DFT results

| compound | symmetry | system | functional | remark | result |
|---|---|---|---|---|---|
| Cd5 Hg1 S3 Se3 | Cm | - | PBEsol | - | ΔHf -0.5 eV/atom |
| Co1 Cr2 Rh9 | P4/mmm | Mn_Co defect, 1 in 4 | r²SCAN | - | average DOS within approximately ±0.4 eV of the Fermi level 1.062 states/eV per atom; spin polarization near EF 22.18 %; total magnetization of the cell 24.53 μB; maximum site-projected spin moment 3.808 μB |
| Ag9 Cu1 | Pmmm | v_Ag^{0} defect (site 5 of 5), 40-atom cell | r²SCAN | - | mean radial displacement of the defect's first coordination shell (positive outward) -0.038 Å; largest atomic shift in the host crystal 0.051 Å |
| Ge2 Hf2 Ta1 | P4/mbm | - | PBEsol | - | lowest zone-centre optic mode frequency (negative when imaginary) 86.11 1/cm |
| (110)-oriented beta-cristobalite-type germanium dioxide surface | I-42d | 7.2 Å film | SCAN | - | ionisation energy 8.4 eV |
| (10-10)-oriented Ga3 Ge2 Ni1 Sc3 surface | P-62m | 11.4 Å film | r²SCAN | - | calculated Eg 0.0 eV |
| Au1 Cu1 Mg1 Y1 | - | (110) slab, about 7 Å thick | HISS+SOC | doubtful | average DOS within approximately ±0.2 eV of the Fermi level 0.403 states/eV per atom |
| MoS2Cl3 | P21/c | neutral Mo-on-Cl antisite (site 3 of 3), 24-atom cell | r2SCAN+D3(BJ) | doubtful | total magnetization of the cell 0.333 μB; maximum site-projected spin moment 0.962 μB |
| Ga1 Ge2 V5 | C2/c | - | rev-vdW-DF2 | - | average DOS within approximately ±0.4 eV of the Fermi level 0.845 states/eV per atom |
| Se4 Ta1 Zr1 | P-3m1 | S_Se defect (next to 3 Ta), 1 in 16 | PET-OMat-S (machine-learned potential) | doubtful: it includes the strain energy of another functional's geometry | energy of substitution -0.3 eV |
| Cs2UBr6 | Fm-3m | (111) surface, 19.1 Å film | r²SCAN | doubtful: the run may have ended in a false, metastable or unconverged electronic or spin state | ionisation energy 4.6 eV |
| Al1 N1 Ti1 | I-4m2 | - | PBEsol+DMFT | - | maximum long-time d-shell magnetic moment in the paramagnetic phase 0.200 μB; largest unscreened (instantaneous) d-shell local moment 1.551 μB; m*/m_band 1.257 |
| (010)-oriented Au2 Pd5 Zn2 surface | C2/m | 7.9 Å film | SG4 | - | work function 4.8 eV |
| Cd2 Mg1 Se2 Te1 | P3m1 | - | HSE06 | - | calculated minimum direct band gap 1.304 eV |
| C2 Ni1 Ti4 | Cmcm | - | r²SCAN | - | average DOS within approximately ±0.4 eV of the Fermi level 0.542 states/eV per atom |
| SnTe3 | P4/mmm | (110) surface, 18.9 Å film | WC+SOC | - | work function 4.4 eV |
| CeO2 | - | (111) film, about 9 Å thick, with Se for the outermost O | PBEsol | - | average distance from each atom to its closest neighbor 2.436 Å; out-of-plane distance between the outermost atoms 9.749 Å; substituent–host NN distance in the slab 2.824 Å |
| Cd4 S1 Te5 Zn2 | Cm | P_Te defect (site 1 of 5), 1 in 15 | r²SCAN | - | energy of substitution 1.5 eV |
| Ag6Cu | Immm | - | PET-OMat-S (machine-learned potential) | - | mean atomic volume 17 Å³/atom |
| (100)-oriented Ba2 Hf1 S2 Se2 surface | I4/mmm | 12.3 Å film | N12-SX | - | ionisation energy 4.7 eV |
| SrMgAg | Pnma | (001) surface, 8.8 Å film | vdW-DF-cx | doubtful | average DOS within approximately ±0.2 eV of the Fermi level 0.633 states/eV per atom |
| copper(II) hexafluorozirconate (CuZrF6) | C2/m | (100) surface, 8.6 Å film | r2SCAN+rVV10 | - | electron affinity χ 7.6 eV |
| Nb5 Ti1 | C2/m | Zr_Ti defect, 1 in 4 | HSE06 | - | energy of substitution 0.3 eV |
| V2W3N5 | P-6m2 | neutral V-on-W antisite (site 2 of 2), 40-atom cell, from the pure elements | WC | doubtful: it includes the strain energy of another functional's geometry | defect formation energy -2.6 eV |